With TASK, we obtain for interstitial O atom in the vicinity of the a-Hf0.5Zr0.5O2/a-SiO2 interface (site in a-Hf0.5Zr0.5O2 at 1.2 Å from interface no. 1, coordinated by 3 Zr in the +1 state and by 3 Zr in the -2 state) (remark: one site in one model; a metastable level in HSE06; the glass itself may hold the carrier; includes a wider rearrangement of the stack; the defect moves or rebonds away from this site; the same calculation in HSE06 missed its lab check) a Fermi level above the amorphous Hf0.5Zr0.5O2 VBM at which charge states -1 and -2 have equal formation energy of 0.65 eV.